Simulation summary

Task: estimate the r2SCAN meta-GGA result for Mg2Cd3Se5 [Cmc21, no. 36].
Answer: r2SCAN electronic dielectric constant 5.33